With DFT-PBEsol, we obtain for Ni2 Rh1 Zn3 (1 0 1) (space group P4/mmm) (t_film = 5.5 Å) a surface energy of 2.20 J/m². Calculations on Co3 Ni1 Rh2 (11-20) (space group P3m1) (t_film = 3.9 Å) with PBEsol+SOC yield a surface energy of 2.72 J/m². With DFT-HSE06, we obtain for Ba4 Br1 H1 N2 (11-20) (space group R-3m) (t_film = 10.0 Å) a surface energy of 0.48 J/m². Calculations on the (100) surface of Ni2Si (space group P4/nmm) (11.9 Å film) with DFT-r2SCAN yield a surface energy of 2.02 J/m². Calculations on tetragonal tungstia (1 0 1) (space group P4/ncc) (t_film = 6.6 Å) with DFT (LDA) (remark: doubtful: it includes the strain energy of another functional's geometry) yield a surface energy of 0.80 J/m². With PET-OMat-S (machine-learned potential), we obtain for Ag1 O4 V1 Zn1 (1 0 0) (space group I-4) (t_film = 10.1 Å) a surface energy of 0.40 J/m². With optB88-vdW, we obtain for Ni7 Zn3 (1 0 0) (space group C2/m) (t_film = 12.4 Å) (remark: doubtful: it includes the strain energy of another functional's geometry) a surface energy of 2.37 J/m². With MACE-MPA-0 (machine-learned potential), we obtain for Bi1 Rh1 Se1 (0 0 1) (space group P2_13) (t_film = 9.4 Å) a surface energy of 0.67 J/m². Calculations on Ga1 Mg2 Ru1 (10-10) (space group P6_3/mmc) (t_film = 7.5 Å) with optB88-vdW (remark: doubtful: it includes the strain energy of another functional's geometry) yield a surface energy of 1.52 J/m². With DFT-PBEsol, we obtain for the (11-20) surface of InGa4P5 (space group R3m) (3.9 Å film) a surface energy of 0.64 J/m². Calculations on the (100) surface of Sr2ZnNAs (space group P21/m) (19.5 Å film) with DFT-HSE06 yield a surface energy of 0.59 J/m². With DFT-r2SCAN, we obtain for Au1 Pt1 (1 1 0) (space group P4/nmm) (t_film = 7.9 Å) a surface energy of 1.56 J/m². Calculations on B1 Ca1 Ir1 (1 0 0) (space group C2/m) (t_film = 10.5 Å) with HISS (remark: doubtful: it includes the strain energy of another functional's geometry) yield a surface energy of 1.98 J/m². Calculations on B2 Ga2 In1 P5 (11-20) (space group R3m) (t_film = 3.6 Å) with DFT-r2SCAN yield a surface energy of 0.39 J/m². Calculations on Ag3 Li1 O6 Ru2 (0 1 0) (space group C2/m) (t_film = 4.4 Å) with BEEF-vdW (remark: doubtful: it includes the strain energy of another functional's geometry) yield a surface energy of 1.06 J/m². Calculations on Al1 Ca6 Ga1 (1 0 0) (space group I4/mmm) (t_film = 5.2 Å) with HISS (remark: doubtful: it includes the strain energy of another functional's geometry) yield a surface energy of 0.54 J/m².